P4/mmm BaNb4O6(001) on P4/nmm LaOCl(001) by r2SCAN+rVV10 (remark: this method failed a lab check: work of separation) -> interfacial work of separation 0.696 J m⁻²
film of cubic HfN(100) on tetragonal Pa(101) by r2SCAN+rVV10 -> interfacial work of separation 3.36 J m⁻², minimum distance across the interface d_min 2.63 Å, work function difference (HfN minus Pa) -1.41 eV
film of cubic LiI(110) on tetragonal CuInS₂(101) by r2SCAN+rVV10 -> interfacial work of separation 0.594 J m⁻², minimum distance across the interface d_min 2.35 Å, interfacial dipole shift -1.01 eV
tetragonal PbTiO₃(100)/orthorhombic SrHfO₃(010) interface by r2SCAN+rVV10 with HSE06 band edges -> VBO (PbTiO₃ − SrHfO₃) 1.24 eV, CBO (PbTiO₃ − SrHfO₃) -1.65 eV